First-principles data

crystal; case; theory; remark; result
wurtzite GaN with 33.3% Gd on the cation sublattice; zero stress, single Ga32Gd16N48 SQS, lowest-energy unconstrained switching path found, 48 f.u. reversed; HSE06 on r²SCAN+rVV10 geometries; 4f levels left out; calculated band gap E_g (at the transition state) 2.55 eV
rutile TiO2 with 2 Al for Ti and 1 O vacancy in 16 formula units; lowest arrangement found, (110) film clamped to the lattice of RuO2, space group Cm; HSE06 on r²SCAN+rVV10 geometries; "not checked against measurements; the rutile cell can't hold a distortion that may lower it; for one orientation of the dopants"; calculated band gap E_g 3.66 eV
Hf0.5Zr0.5O2 with the monoclinic P21/c structure, Bi acceptors on 18.8% of the cation sublattice, O-site vacancies (4.69%) providing charge compensation; cell and ions relaxed to zero stress, single Hf13Zr13Bi6O61 SQS cell; HSE06 on r²SCAN+rVV10 geometries; not checked against measurements; calculated band gap E_g (counting any defect levels) 3.48 eV
SrZrO3 crystallized in a perovskite lattice; (110)-oriented film under +2% biaxial strain, Pnma phase; r²SCAN+rVV10; not checked against measurements; calculated band gap E_g 4.14 eV
polar Pca2₁ phase of Hf0.5Zr0.5O2 with 3.12 cat.% Ga and F on 1.56% of anion sites; zero stress, single Zr16Hf15GaO63F SQS, homogeneous polarization switching via Pbcm, O ions crossing the cation planes; HSE06 on r²SCAN+rVV10 geometries; -; calculated band gap E_g (at the transition state) 5.62 eV
superlattice built from repeated rutile TiO2/HfO2 (101) bilayers; period: 2 + 1 cation planes, stress: zero, space group: P21/c; r²SCAN+rVV10; "not checked against measurements; the rutile cell can't hold a distortion that may lower it"; calculated band gap E_g 2.50 eV
anatase cell of 8 TiO2 units with 5 of its titanium atoms replaced by hafnium; one SQS supercell relaxed to zero stress, P2 symmetry; HSE06 on r²SCAN+rVV10 geometries; not checked against measurements; calculated band gap E_g 4.53 eV
rutile-phase TiO2 containing 2 Sc in place of Ti and 2 F in place of O per 8 formula units; stress-free P1 structure, lowest-energy arrangement identified; r²SCAN+rVV10; not checked against measurements; calculated band gap E_g 2.69 eV
t-ZrO2 (space group P42/nmc) with uncompensated vacancies on 4.69% of the O sublattice; unstrained Zr32O61 supercell; DFT (PBEsol); not checked against measurements; calculated band gap E_g (counting any defect levels) 0.85 eV
a (100) superlattice of rutile TiO2 and SiO2; 2 and 2 cation planes in turn, stress-free, space group Pmn21; HSE06 on r²SCAN+rVV10 geometries; not checked against measurements; calculated band gap E_g 3.27 eV
Gd-substituted Al0.75Sc0.25N in the rocksalt structure (Gd cation-site fraction 16.7%); cell and ions relaxed to zero stress, single Al28Sc12Gd8N48 SQS cell; HSE06 on r²SCAN+rVV10 geometries; "this method missed its lab check; 4f levels left out"; calculated band gap E_g (counting any defect levels) 1.91 eV
wurtzite GaN with 16.7% Sc on the cation sublattice; (0001) epitaxial film, 0% biaxial strain, alloy modeled by one Ga40Sc8N48 SQS; DFT-LDA; the same calculation in HSE06 missed its lab check; calculated band gap E_g (counting any defect levels) 2.49 eV
defective WZ AlN ([V_cation] = 4.17% of cation sites, [V_N] = 4.17% of N sites, mutually compensating); unstrained Al46N46 supercell; HSE06 hybrid DFT; this method missed its lab check; calculated band gap E_g (counting any defect levels) 2.93 eV
wz-GaN; (0001) film, -1% epitaxial strain; HSE06 on r²SCAN+rVV10 geometries; this method missed its lab check; calculated band gap E_g 3.32 eV
polar orthorhombic (Pca21) Hf0.5Zr0.5O2 with La on 6.25% of the cation sites, Ce on 3.12% of the cation sites and compensating vacancies on 1.56% of the O sites; stress-free, one quasi-random Zr15Hf14La2CeO63 cell; HSE06 hybrid DFT; not checked against measurements; calculated band gap E_g (counting any defect levels) 4.07 eV
Hf0.5Zr0.5O2 in the centrosymmetric orthorhombic Pbcn structure with lanthanum substituting for 12.5% of the cations and fluorine for 6.25% of the anions; cell and ions relaxed to zero stress, single Hf14Zr14La4O60F4 SQS cell; HSE06 on r²SCAN+rVV10 geometries; not checked against measurements; calculated band gap E_g (counting any defect levels) 5.93 eV
BN/Ga2Se3 heterobilayer with polar α-In2Se3-type Ga2Se3; √7×√7 on √3×√3 cells, rotated by 11°, the polar layer strained to fit, the polar layer's dipole away from BN, which lies on its sixfold side; HSE06 on r²SCAN+rVV10 geometries; not checked against measurements; calculated band gap E_g 1.80 eV
monoclinic HfO2 (P21/c); polar-phase (011) in-plane lattice, ε_∥ = 0%, this phase in its lowest-energy epitaxial orientation; r²SCAN+rVV10; not checked against measurements; calculated band gap E_g 4.86 eV
(011) head-to-tail 90° domain wall in ferroelectric orthorhombic Hf0.75Zr0.25O2 (Pca21); a twin that exchanges b and c, by the operation (a,c,-b), cations ordered with one Zr in each 12-atom cell; HSE06 on r²SCAN+rVV10 geometries; not checked against measurements; "calculated band gap E_g (of a single domain, on the supercell's k-mesh) 5.82 eV; calculated band gap E_g (with the walls, on the supercell's k-mesh) 5.34 eV; valence band edge relative to the single-domain value 0.07 eV; change in conduction band minimum from the single-domain value -0.40 eV; size of the potential step across the wall 0.42 eV"
tetragonal ZrO2 (P42/nmc) whose cation sites are 12.5% Gd and 6.25% Ce and whose O sites are 3.12% vacant for charge compensation; cell and ions relaxed to zero stress, single Zr26Gd4Ce2O62 SQS cell; HSE06 hybrid DFT; "not checked against measurements; the tetragonal cell is distorted, and is tetragonal only on average; 4f levels left out"; calculated band gap E_g (counting any defect levels) 3.83 eV
ZnO, layered hexagonal, buckling suppressed by constraint, Ca dopant on 4.17% of cation sites; cell and ions relaxed to zero stress, single Zn46Ca2O48 SQS cell; r²SCAN+rVV10; the same calculation in HSE06 missed its lab check; calculated band gap E_g (counting any defect levels) 1.49 eV
MoSe2 (bottom)/H-WSTe (top) bilayer with AbA CaC stacking and S-W-Te planes in ascending order; stacking listed bottom to top, anions in uppercase, layers strained to a common in-plane lattice constant; rev-vdW-DF2; not checked against measurements; calculated band gap E_g 0.58 eV
wurtzite AlN with In on 8.33% of the cation sites; (0001) film at +2% biaxial strain, one quasi-random Al44In4N48 cell, uniform polarization reversal through the layered hexagonal structure; HSE06 on r²SCAN+rVV10 geometries; -; calculated band gap E_g (at the transition state) 4.13 eV
anatase-type TiO2 containing 2 oxygen vacancies and 2 Ti-site Mg for every 8 formula units; stress-free P21 structure, lowest-energy arrangement identified; DFT (PBEsol); "not checked against measurements; the anatase cell is probably only metastable; the anatase cell is partly reconstructed"; calculated band gap E_g 3.31 eV
noncentrosymmetric orthorhombic Pca2₁ polymorph of ZrO2; (001)-oriented film under -2% epitaxial (biaxial) strain, coherent switching in which polar and spacer layers interchange; HSE06 on r²SCAN+rVV10 geometries; -; calculated band gap E_g (at the transition state) 5.85 eV
LaAlO3 crystallized in a perovskite lattice; biaxially strained (110) film, ε = 0%, space group R-3c; DD-PBE0 on r²SCAN+rVV10 geometries; "not checked against measurements; its symmetry isn't settled"; calculated band gap E_g 5.68 eV
tetragonal (P42/nmc) Hf0.5Zr0.5O2 with Al on 6.25% of the cation sites and compensating vacancies on 1.56% of the O sites; clamped to the polar phase's (001) plane at -2% biaxial strain, in its own lowest orientation, one quasi-random Hf15Zr15Al2O63 cell; HSE06 on r²SCAN+rVV10 geometries; not checked against measurements; calculated band gap E_g (counting any defect levels) 5.74 eV
(Ga, Sb) co-doped anatase TiO2 (2 Ga_Ti + 2 Sb_Ti in 8 f.u.); stress-free P2 structure, lowest-energy arrangement identified; DD-PBE0 on r²SCAN+rVV10 geometries; not checked against measurements; calculated band gap E_g 4.67 eV
wurtzite GaN with Y on 16.7% of the cation sites; (0001) film at +1% biaxial strain, one quasi-random Ga40Y8N48 cell, lowest unconstrained path found for polarization reversal in 48 formula units; HSE06 on r²SCAN+rVV10 geometries; -; calculated band gap E_g (at the transition state) 2.81 eV
rock salt AlN with Ca on 12.5% of the cation sites and Ge on 12.5% of the cation sites; stress-free, one quasi-random Al36Ca6Ge6N48 cell; HSE06 on r²SCAN+rVV10 geometries; this method missed its lab check; calculated band gap E_g (counting any defect levels) 2.76 eV
polar Pca2₁ phase of Hf0.5Zr0.5O2 with 6.25 cat.% La and compensating vacancies on 1.56% of O sites; (001) film, +1% biaxial strain, Hf15Zr15La2O63 SQS cell, homogeneous polarization switching with polar and spacer layers interchanged; HSE06 on r²SCAN+rVV10 geometries; -; calculated band gap E_g (at the transition state) 4.92 eV
AlN (wurtzite), Ca content 4.17% and Sn content 4.17% of cation sites; cell and ions relaxed to zero stress, single Al44Ca2Sn2N48 SQS cell; r2SCAN meta-GGA; the same calculation in HSE06 missed its lab check; calculated band gap E_g (counting any defect levels) 3.52 eV